Simulation summary

Compound  Functional  Remark  Rate per path of exchange with a surface atom (25 °C) [s⁻¹]  Rate per path of exchange with a surface atom (100 °C) [s⁻¹]  Rate per path of exchange with a surface atom (250 °C) [s⁻¹]  Rate per path of exchange with a surface atom (400 °C) [s⁻¹]
isolated Hf adatom on W(100)  transition-state theory on r²SCAN+rVV10  this method missed its lab check on barriers; the slab's magnetism may be an artefact; the prefactor is assumed, and may be tenfold off  1.1e-22  8.4e-16  6.1e-08  0.0014
isolated Fe adatom on Cu(110)  transition-state theory on PBEsol with r²SCAN+rVV10's prefactor  the same calculation in r2SCAN+rVV10 missed its lab check on barriers; the adatom is metastable, as it's lower once it enters or rearranges the surface; the prefactor is assumed, and may be tenfold off  3.3e+06  5.2e+07  1.2e+09  6.9e+09
isolated Cr adatom on Ag(100)  transition-state theory on r²SCAN+rVV10  this method missed its lab check on barriers; the prefactor is assumed, and may be tenfold off  15  2900  1.2e+06  3.3e+07
isolated Ge adatom on Pd(100)  transition-state theory on PBEsol  the same calculation in r2SCAN+rVV10 missed its lab check on barriers; the prefactor is assumed, and may be tenfold off  0.52  210  200000  8.7e+06